Simulation summary

4H-SiC (P63mc), Ag on Si's site, 4H polytype, charge 0, spin 3/2, on the hexagonal site of Si, about C3v symmetry, nucleus: C with 4 Si at 1.88 Å, 4.77 Å from the atom with the most spin, mean of 6 alike; DFT-HSE06; A_iso(¹³C): 4.32 MHz; dipolar ¹³C hyperfine coupling constant T (A∥ = a_iso + 2T): 1.20 MHz; N↑ − N↓ in the atom's Voronoi cell: 0.032 electrons; s-orbital spin population in the atom's PAW sphere: 0.002 electrons; l = 1 component of the spin population in the atom's PAW sphere: 0.018 electrons
cubic diamond (C), Li substitutional, charge 0, spin 3/2, about C3v symmetry, nucleus: C with 3 C at 1.48 Å and 1 Li at 1.74 Å, with the most spin; DFT-HSE06; A_iso(¹³C): 30.0 MHz; dipolar ¹³C hyperfine coupling constant T (A∥ = a_iso + 2T): 22.2 MHz; N↑ − N↓ in the atom's Voronoi cell: 0.528 electrons; s-orbital spin population in the atom's PAW sphere: 0.025 electrons; l = 1 component of the spin population in the atom's PAW sphere: 0.357 electrons